Ge3Si(11-20) surface (P3m1), film thickness: 7.9 Å, termination: H by GGA-PBE -> electron affinity 3.30 eV
GeSiO4(1 1 0) surface (I41md), slab thickness = 6.5 Å by GGA-PBEsol -> electron affinity 5.46 eV
wurtzite gallium antimonide(11-20) surface (P63mc), slab thickness = 10.7 Å by DFT-LDA -> electron affinity 4.07 eV [experiment: GaSb (zincblende, F-43m): electron affinity 4.03 eV (300 K)]
Pb3SSeTe (I4mm), (100) surface, 6.5 Å film by GGA-PBEsol -> electron affinity 4.05 eV
potassium sodium iodide (KNaI2) (R-3m), (11-20) surface, slab thickness = 4.7 Å by DFT-LDA -> electron affinity 1.52 eV
MgCl2 (magnesium chloride), 2D sheet by HSE -> electron affinity 1.69 eV
Sn2Si3CGe4(0 1 0) surface (Cm), slab thickness = 3.9 Å by HSEsol -> electron affinity 4.26 eV
rhombohedral chromium tribromide, 2D sheet, layer count 1 by DFT-LDA -> electron affinity 5.06 eV
wurtzite magnesium sulfide(10-10) surface, slab thickness = 13.9 Å by HSE06@PBE -> electron affinity 2.78 eV
Mg3H2Cl4, (100) surface slab, roughly 7 angstroms thick, using the ordered phase's crystallographic axes, outermost chlorine atoms replaced by fluorine by GGA-PBEsol -> electron affinity 2.02 eV
GaAlAs2 (Pmn21), (100) surface, 8.1 Å film by DFT-LDA -> electron affinity 3.94 eV
wurtzite cadmium telluride(10-10) surface, slab thickness = 7.9 Å by HSE06@PBE -> electron affinity 3.47 eV [experiment: CdTe (zinc blende, F-43m): electron affinity 4.3 eV]